Calculated properties

Task: estimate the DFT (r2SCAN) result for Os migration by the vacancy mechanism in TiC (space group Fm-3m) (on Ti's site, paired with a vacancy of Ti).
Answer: q_Bader(Os) at the transition state 0.94 e, magnetic moment of Os at the transition state 0 μ_B, relaxation volume at the saddle point 9.1 Å3 and nearest osmium-carbon distance at the transition state 1.88 Å

Q: What does DFT (r2SCAN) give for Os at the O position in IrO2 (iridium oxide) (space group P42/mnm, No. 136)?
A: The Bader charge on Os is 0.86 e, the atomic magnetic moment of osmium is 0 μ_B, the relaxation volume is 13.0 Å3, the nearest Os–O separation is 2.15 Å and the nearest Os–Ir separation is 2.21 Å.

Task: estimate the DFT (r2SCAN) result for an additional atom of osmium in Mo3Si (trimolybdenum silicide) (space group Pm-3n, No. 223) (having taken the site of one Si, which it pushed off).
Answer: Bader charge on Os -1.41 e, atomic magnetic moment of osmium 0 μ_B, relaxation volume 24.3 Å3, nearest Os–Si separation 2.32 Å and nearest Os–Mo separation 2.65 Å

Q: What does DFT (r2SCAN) give for Os diffusing by the vacancy mechanism in Nb (niobium) (space group Im-3m, No. 229) (on Nb's site, paired with a vacancy of Nb)?
A: The q_Bader(Os) at the transition state is -1.57 e, the magnetic moment of Os at the transition state is 0 μ_B, the relaxation volume at the saddle point is -12.0 Å3 and the nearest osmium-niobium distance at the transition state is 2.73 Å.